CrSnSe<sub>3</sub> (P2<sub>1</sub>/m)
functional: r²SCAN+rVV10
first moment of the normalized phonon density of states: 149 cm^-1
Debye temperature from the mean phonon frequency: 285 K
largest gap in the vibrational density of states (VDOS): 0 cm^-1
E<sub>ZPE</sub>: 27.6 meV atom⁻¹
specific heat c<sub>v</sub> at 298 K: 0.291 J/(g K)

WSeS (P-6m2)
functional: r²SCAN+rVV10
average frequency weighted by the W partial VDOS: 172 cm^-1
average frequency weighted by the Se partial VDOS: 207 cm^-1
average frequency weighted by the S partial VDOS: 329 cm^-1

Cu2V2O7 (Fdd2)
functional: r2SCAN meta-GGA
average frequency weighted by the Cu partial VDOS: 189 cm^-1
average frequency weighted by the V partial VDOS: 406 cm^-1
average frequency weighted by the O partial VDOS: 431 cm^-1

Zr<sub>2</sub>MoO<sub>4</sub>(PO<sub>4</sub>)<sub>2</sub> (zirconium molybdenum phosphate) (Pbcn)
functional: r2SCAN meta-GGA
average frequency weighted by the Zr partial VDOS: 230 cm^-1
average frequency weighted by the Mo partial VDOS: 310 cm^-1
average frequency weighted by the P partial VDOS: 655 cm^-1
average frequency weighted by the O partial VDOS: 474 cm^-1

1:2 ordered perovskite barium magnesium niobium oxide
functional: r2SCAN meta-GGA
average frequency weighted by the Ba partial VDOS: 108 cm^-1
average frequency weighted by the Mg partial VDOS: 303 cm^-1
average frequency weighted by the Nb partial VDOS: 254 cm^-1
average frequency weighted by the O partial VDOS: 392 cm^-1

Ni<sub>2</sub>FeAsO<sub>6</sub> (R3)
functional: r²SCAN+U
average frequency weighted by the Ni partial VDOS: 239 cm^-1
average frequency weighted by the Fe partial VDOS: 241 cm^-1
average frequency weighted by the As partial VDOS: 302 cm^-1
average frequency weighted by the O partial VDOS: 478 cm^-1

SrMg2FeH8 (P-3m1)
functional: r2SCAN meta-GGA
average frequency weighted by the Sr partial VDOS: 112 cm^-1
average frequency weighted by the Mg partial VDOS: 252 cm^-1
average frequency weighted by the Fe partial VDOS: 281 cm^-1
average frequency weighted by the H partial VDOS: 1081 cm^-1

Ca2Co3O8 (P-1)
functional: r²SCAN+U
average frequency weighted by the Ca partial VDOS: 234 cm^-1
average frequency weighted by the Co partial VDOS: 351 cm^-1
average frequency weighted by the O partial VDOS: 477 cm^-1

LiSrSb (Pnma)
functional: r²SCAN+rVV10
average frequency weighted by the Li partial VDOS: 293 cm^-1
average frequency weighted by the Sr partial VDOS: 104 cm^-1
average frequency weighted by the Sb partial VDOS: 97 cm^-1

Sr2InAlO5 (Cmc21)
functional: r2SCAN meta-GGA
average frequency weighted by the Sr partial VDOS: 146 cm^-1
average frequency weighted by the In partial VDOS: 172 cm^-1
average frequency weighted by the Al partial VDOS: 439 cm^-1
average frequency weighted by the O partial VDOS: 407 cm^-1

O3-NaRhO2 (R-3m)
functional: r2SCAN meta-GGA
average frequency weighted by the Na partial VDOS: 224 cm^-1
average frequency weighted by the Rh partial VDOS: 254 cm^-1
average frequency weighted by the O partial VDOS: 469 cm^-1

YCrWO6 (Pna21)
functional: r²SCAN+U
average frequency weighted by the Y partial VDOS: 186 cm^-1
average frequency weighted by the Cr partial VDOS: 318 cm^-1
average frequency weighted by the W partial VDOS: 200 cm^-1
average frequency weighted by the O partial VDOS: 471 cm^-1

Ti8CN7 (Fm-3m)
functional: r2SCAN meta-GGA
average frequency weighted by the Ti partial VDOS: 265 cm^-1
average frequency weighted by the C partial VDOS: 642 cm^-1
average frequency weighted by the N partial VDOS: 530 cm^-1

double perovskite Sr<sub>2</sub>InTaO<sub>6</sub>
functional: r2SCAN meta-GGA
average frequency weighted by the Sr partial VDOS: 131 cm^-1
average frequency weighted by the In partial VDOS: 189 cm^-1
average frequency weighted by the Ta partial VDOS: 184 cm^-1
average frequency weighted by the O partial VDOS: 403 cm^-1

Ga<sub>2</sub>Si<sub>2</sub>O<sub>7</sub> (P2<sub>1</sub>/c)
functional: r2SCAN meta-GGA
average frequency weighted by the Ga partial VDOS: 237 cm^-1
average frequency weighted by the Si partial VDOS: 598 cm^-1
average frequency weighted by the O partial VDOS: 525 cm^-1

Tb3FeAlS7 (P63)
functional: r2SCAN meta-GGA
average frequency weighted by the Tb partial VDOS: 99 cm^-1
average frequency weighted by the Fe partial VDOS: 136 cm^-1
average frequency weighted by the Al partial VDOS: 343 cm^-1
average frequency weighted by the S partial VDOS: 244 cm^-1

MnIn<sub>2</sub>TiO<sub>6</sub> (R3)
functional: r²SCAN+U
average frequency weighted by the Mn partial VDOS: 196 cm^-1
average frequency weighted by the In partial VDOS: 169 cm^-1
average frequency weighted by the Ti partial VDOS: 309 cm^-1
average frequency weighted by the O partial VDOS: 421 cm^-1

Cr<sub>4</sub>GeSe<sub>8</sub> (F-43m)
functional: r2SCAN meta-GGA
first moment of the normalized phonon density of states: 173 cm^-1
Debye temperature from the mean phonon frequency: 333 K
largest gap in the vibrational density of states (VDOS): 33 cm^-1
E<sub>ZPE</sub>: 32.3 meV atom⁻¹
specific heat c<sub>v</sub> at 298 K: 0.333 J/(g K)

SrNb<sub>4</sub>O<sub>6</sub> (P4/mmm)
functional: r2SCAN meta-GGA
first moment of the normalized phonon density of states: 316 cm^-1
Debye temperature from the mean phonon frequency: 606 K
largest gap in the vibrational density of states (VDOS): 66 cm^-1
E<sub>ZPE</sub>: 58.8 meV atom⁻¹
specific heat c<sub>v</sub> at 298 K: 0.397 J/(g K)

EuFe4Sb12 (Im-3)
functional: r2SCAN meta-GGA
average frequency weighted by the Eu partial VDOS: 66 cm^-1
average frequency weighted by the Fe partial VDOS: 230 cm^-1
average frequency weighted by the Sb partial VDOS: 123 cm^-1

BaHfGe<sub>2</sub>O<sub>7</sub> (C2)
functional: r2SCAN meta-GGA
average frequency weighted by the Ba partial VDOS: 116 cm^-1
average frequency weighted by the Hf partial VDOS: 158 cm^-1
average frequency weighted by the Ge partial VDOS: 303 cm^-1
average frequency weighted by the O partial VDOS: 450 cm^-1

YBiO<sub>3</sub> (Pnma)
functional: r2SCAN meta-GGA
average frequency weighted by the Y partial VDOS: 183 cm^-1
average frequency weighted by the Bi partial VDOS: 107 cm^-1
average frequency weighted by the O partial VDOS: 352 cm^-1

AgCrO<sub>2</sub> (silver chromium dioxide) (P2/c)
functional: r²SCAN+U
average frequency weighted by the Ag partial VDOS: 126 cm^-1
average frequency weighted by the Cr partial VDOS: 317 cm^-1
average frequency weighted by the O partial VDOS: 486 cm^-1

Co2FeS4 (Fd-3m)
functional: r2SCAN meta-GGA
first moment of the normalized phonon density of states: 264 cm^-1
Debye temperature from the mean phonon frequency: 506 K
largest gap in the vibrational density of states (VDOS): 0 cm^-1
E<sub>ZPE</sub>: 49.1 meV atom⁻¹
specific heat c<sub>v</sub> at 298 K: 0.501 J/(g K)

TlClO3 (R3m)
functional: r2SCAN meta-GGA
average frequency weighted by the Tl partial VDOS: 40 cm^-1
average frequency weighted by the Cl partial VDOS: 474 cm^-1
average frequency weighted by the O partial VDOS: 397 cm^-1

CaYBiSe<sub>4</sub> (P2/m)
functional: r²SCAN+rVV10
average frequency weighted by the Ca partial VDOS: 166 cm^-1
average frequency weighted by the Y partial VDOS: 136 cm^-1
average frequency weighted by the Bi partial VDOS: 79 cm^-1
average frequency weighted by the Se partial VDOS: 129 cm^-1

ZnH<sub>2</sub>Cl<sub>2</sub> (P4<sub>2</sub>/mmc)
functional: r²SCAN+rVV10
remark: At 298 K the displacement of H is too large for harmonic theory to hold
average frequency weighted by the Zn partial VDOS: 149 cm^-1
average frequency weighted by the H partial VDOS: 916 cm^-1
average frequency weighted by the Cl partial VDOS: 184 cm^-1

CaBi<sub>2</sub>Se<sub>4</sub> (R-3m)
functional: r²SCAN+rVV10
average frequency weighted by the Ca partial VDOS: 177 cm^-1
average frequency weighted by the Bi partial VDOS: 76 cm^-1
average frequency weighted by the Se partial VDOS: 123 cm^-1

AlCrF<sub>6</sub> (R-3)
functional: r²SCAN+U
average frequency weighted by the Al partial VDOS: 454 cm^-1
average frequency weighted by the Cr partial VDOS: 348 cm^-1
average frequency weighted by the F partial VDOS: 349 cm^-1

CaB<sub>2</sub>O<sub>2</sub>(OH)<sub>4</sub> (calcium metaborate dihydrate) (C2/c)
functional: r2SCAN meta-GGA
average frequency weighted by the Ca partial VDOS: 199 cm^-1
average frequency weighted by the H partial VDOS: 1727 cm^-1
average frequency weighted by the B partial VDOS: 854 cm^-1
average frequency weighted by the O partial VDOS: 518 cm^-1

CaAgVO4 (Pnma)
functional: r2SCAN meta-GGA
average frequency weighted by the Ag partial VDOS: 76 cm^-1
average frequency weighted by the Ca partial VDOS: 210 cm^-1
average frequency weighted by the V partial VDOS: 407 cm^-1
average frequency weighted by the O partial VDOS: 408 cm^-1

CdO (P63/mmc)
functional: r2SCAN meta-GGA
average frequency weighted by the Cd partial VDOS: 128 cm^-1
average frequency weighted by the O partial VDOS: 360 cm^-1